DFT results

## MgAg₃ZnGa (#11)
r2SCAN meta-GGA results
real part of the dielectric function at 633 nm: -24
ε2 at 633 nm: 16

## SrLa2Au (P4mm)
r2SCAN meta-GGA results
real part of the dielectric function at 633 nm: -9.8
ε2 at 633 nm: 17